compound, symmetry, case, theory, result
HfAgZn, P-62m, "(10-10) surface, 13.4 Å film", DFT-PBEsol, mean nearest-neighbor separation 2.739 Å; film thickness (nucleus to nucleus) 11.98 Å; shortest nearest-neighbor distance 2.635 Å
(110)-oriented BaPt₂Y surface, #123, 5.0 Å thick, DFT-r2SCAN, mean nearest-neighbor separation 2.858 Å; film thickness (nucleus to nucleus) 3.011 Å; shortest nearest-neighbor distance 2.712 Å
(110)-oriented L21 Cu₂InNd surface, -, 4.7 Å thick, DFT-PBEsol, mean nearest-neighbor separation 2.665 Å
Bi₂PbPo₄, #166, "2D sheet, 1-layer-thick film", r2SCAN+rVV10, mean nearest-neighbor separation 3.199 Å; thickness t measured between outermost atomic centres 11.65 Å; a-axis lattice constant 4.510 Å
Bi₂NTi₆, -, "film, in (0001) orientation,, about 14 Å thick, orientation given in the ordered crystal's axes, with antimony in place of the outermost bismuth", DFT-PBEsol, mean nearest-neighbor separation 2.248 Å; thickness t measured between outermost atomic centres 12.15 Å; distance from a substituent to the closest unsubstituted atom of the slab 2.975 Å
TaPd2, Immm, "(010) surface, 7.7 Å film", DFT-r2SCAN, mean nearest-neighbor separation 2.715 Å; film thickness (nucleus to nucleus) 5.763 Å; shortest nearest-neighbor distance 2.681 Å
Sc3Se2S, Immm, "(001) surface, 11.4 Å film", DFT-r2SCAN, mean nearest-neighbor separation 2.591 Å; film thickness (nucleus to nucleus) 9.842 Å; shortest nearest-neighbor distance 2.465 Å
(100)-oriented ordered GaAs₀.₅Sb₀.₅ surface, #31, 4.2 Å thick, DFT-HSE06, mean nearest-neighbor separation 2.463 Å; film thickness (nucleus to nucleus) 3.022 Å; shortest nearest-neighbor distance 2.401 Å